Calculated properties

At the DFT (r2SCAN) level, ordered Ti$_{3}$Mo$_{0.5}$W$_{0.5}$Ge$_{2}$ (space group C2/m, monoclinic) shows a density of states N(E) averaged over approximately E$_{F}$ ± 0.4 eV of 0.661 states/eV per atom. At the DFT-PBEsol level, B7 N6 Sb1 (space group R3m, rhombohedral) shows a density of states N(E) averaged over approximately E$_{F}$ ± 0.4 eV of 0.066 states/eV per atom. According to DFT (r2SCAN), TaNb5S6 (space group P-31m) (+1% biaxial strain in the (0001) plane) has a density of states N(E) averaged over approximately E$_{F}$ ± 0.4 eV of 0.599 states/eV per atom, an energy relative to the unstrained structure of 2.599 meV/atom and a mean in-plane stress σ$_{∥}$ (positive = tensile) of 2.899 GPa. According to optB88-vdW, Bi1 Ga1 S2 (space group P2/c, monoclinic) has a density of states N(E) averaged over approximately E$_{F}$ ± 0.4 eV of 0.123 states/eV per atom. At the DFT (r2SCAN) level, Ni1 Sc3 (space group Immm, orthorhombic) shows a density of states N(E) averaged over approximately E$_{F}$ ± 0.4 eV of 0.969 states/eV per atom. At the r2SCAN+SOC level, Hf3 In1 N4 (space group Pm$\bar{3}$m, cubic) shows a density of states N(E) averaged over approximately E$_{F}$ ± 0.4 eV of 0.261 states/eV per atom. According to optB88-vdW, Ba1 Ca4 Zn1 (space group P4/mmm, tetragonal) has a density of states N(E) averaged over approximately E$_{F}$ ± 0.4 eV of 1.127 states/eV per atom. According to hybrid DFT (HSE06), La6Sb3Se2S (space group C2/m) (-3% uniaxial strain along [010]) has a density of states N(E) averaged over approximately E$_{F}$ ± 0.4 eV of 0.341 states/eV per atom, an energy relative to the unstrained structure of 15.38 meV/atom and a uniaxial normal stress (compression negative) of -5.599 GPa. At the HSE03+SOC level, C6 Hf1 Ta2 W3 (space group P4mm, tetragonal) (in the HfTa$_{2}$Nb$_{3}$C$_{6}$ lattice) shows a density of states N(E) averaged over approximately E$_{F}$ ± 0.4 eV of 0.365 states/eV per atom. According to DFT (LDA), Cr3Si-type Nb$_{3}$Pt has a density of states N(E) averaged over approximately E$_{F}$ ± 0.4 eV of 1.073 states/eV per atom. According to OFR2, Sc4Ag4AlIn3 (space group Imm2) has a density of states N(E) averaged over approximately E$_{F}$ ± 0.4 eV of 0.675 states/eV per atom. According to vdW-DF-cx, C6 Ta5 Ti1 (space group P$\bar{3}$m1, trigonal) has a density of states N(E) averaged over approximately E$_{F}$ ± 0.4 eV of 0.312 states/eV per atom. At the rev-vdW-DF2 level, Ag3 La4 Pd2 Zn3 (space group Fmm2, orthorhombic) shows a density of states N(E) averaged over approximately E$_{F}$ ± 0.4 eV of 0.744 states/eV per atom. According to r2SCAN+rVV10, O4 Ta1 V1 (space group F222, orthorhombic) (remark: not the ground state) has a density of states N(E) averaged over approximately E$_{F}$ ± 0.4 eV of 0.325 states/eV per atom and a largest local spin magnetic moment μ$_{spin}$ of 1.559 μ_B. At the hybrid DFT (HSE06) level, Na1 Te1 (space group P6$_{3}$/mmc, hexagonal) shows a density of states N(E) averaged over approximately E$_{F}$ ± 0.4 eV of 0.336 states/eV per atom. At the MS1 level, Al5 As6 In1 (space group P$\bar{3}$1m, trigonal) shows a density of states N(E) averaged over approximately E$_{F}$ ± 0.4 eV of 0.296 states/eV per atom and an alloy formation enthalpy from the P63/mmc parent compounds AlAs and InAs of 33.03 meV/atom.